Simulation summary

1. tetragonal Ba$_4$Hf$_3$O$_{10}$ in I4/mmm: r²SCAN stiffness matrix element C$_{11}$ 294 GPa, stiffness matrix element C$_{12}$ 73.4 GPa, stiffness matrix element C$_{13}$ 75.7 GPa, stiffness matrix element C$_{33}$ 253 GPa, stiffness matrix element C$_{44}$ 64.0 GPa, stiffness matrix element C$_{66}$ 85.5 GPa
2. monoclinic Ag$_2$BaSe$_2$SiTe$_2$ in C2: r2SCAN+rVV10 stiffness matrix element C$_{44}$ 19.1 GPa, stiffness matrix element C$_{55}$ 8.6 GPa, stiffness matrix element C$_{66}$ 17.7 GPa, stiffness matrix element C$_{15}$ 4.4 GPa, stiffness matrix element C$_{25}$ -2.8 GPa, stiffness matrix element C$_{35}$ -2.4 GPa
3. Zr6InBi2 in P-62m: r²SCAN stiffness matrix element C$_{11}$ 174 GPa, stiffness matrix element C$_{12}$ 85.0 GPa, stiffness matrix element C$_{13}$ 78.1 GPa, stiffness matrix element C$_{33}$ 128 GPa, stiffness matrix element C$_{44}$ 53.3 GPa
4. orthorhombic Ca$_2$CuPd$_2$ in Immm: r²SCAN stiffness matrix element C$_{44}$ 20.5 GPa, stiffness matrix element C$_{55}$ 20.6 GPa, stiffness matrix element C$_{66}$ 45.2 GPa
5. monoclinic P$_6$Sc$_5$Zr in C2/m: r²SCAN stiffness matrix element C$_{11}$ 206 GPa, stiffness matrix element C$_{12}$ 54.3 GPa, stiffness matrix element C$_{13}$ 67.8 GPa, stiffness matrix element C$_{22}$ 206 GPa, stiffness matrix element C$_{23}$ 67.9 GPa, stiffness matrix element C$_{33}$ 192 GPa
6. orthorhombic LaRu$_6$Sc$_5$ in Immm: r²SCAN stiffness matrix element C$_{44}$ 44.3 GPa, stiffness matrix element C$_{55}$ 90.6 GPa, stiffness matrix element C$_{66}$ 43.1 GPa
7. orthorhombic Ga$_2$IrTi in Cmcm: r²SCAN stiffness matrix element C$_{11}$ 234 GPa, stiffness matrix element C$_{12}$ 121 GPa, stiffness matrix element C$_{13}$ 155 GPa, stiffness matrix element C$_{22}$ 276 GPa, stiffness matrix element C$_{23}$ 118 GPa, stiffness matrix element C$_{33}$ 170 GPa
8. monoclinic CaP$_2$O$_6$ (calcium metaphosphate) in Cc: r²SCAN stiffness matrix element C$_{11}$ 92.2 GPa, stiffness matrix element C$_{12}$ 48.2 GPa, stiffness matrix element C$_{13}$ 51.7 GPa, stiffness matrix element C$_{22}$ 90.0 GPa, stiffness matrix element C$_{23}$ 39.3 GPa, stiffness matrix element C$_{33}$ 107 GPa
9. monoclinic AgPS$_2$ in C2/c: r²SCAN stiffness matrix element C$_{46}$ -9.9 GPa
10. Cu3Au-type Pt$_3$Zn: r²SCAN stiffness matrix element C$_{11}$ 295 GPa, stiffness matrix element C$_{12}$ 206 GPa, stiffness matrix element C$_{44}$ 99.7 GPa
11. monoclinic KNbS$_4$ in C2/c: r2SCAN+rVV10 stiffness matrix element C$_{44}$ 19.2 GPa, stiffness matrix element C$_{55}$ 13.5 GPa, stiffness matrix element C$_{66}$ 3.5 GPa, stiffness matrix element C$_{15}$ -2.3 GPa, stiffness matrix element C$_{25}$ 1.6 GPa, stiffness matrix element C$_{35}$ -3.5 GPa
12. cubic FeGaNiTi in F$\bar{4}$3m: r²SCAN stiffness matrix element C$_{11}$ 246 GPa, stiffness matrix element C$_{12}$ 129 GPa, stiffness matrix element C$_{44}$ 114 GPa